Calculated properties

r²SCAN + spin-orbit coupling gives electrons in Ti(SeO3)2 (P21/c) an absolute Seebeck coefficient S(T = 600 K) at doping level N = 1e+18 cm⁻³ of -763 μV/K, an absolute Seebeck coefficient S(T = 600 K) at doping level N = 1e+19 cm⁻³ of -565 μV/K, an absolute Seebeck coefficient S(T = 600 K) at doping level N = 1e+20 cm⁻³ of -368 μV/K and an absolute Seebeck coefficient S(T = 600 K) at doping level N = 1e+21 cm⁻³ of -175 μV/K.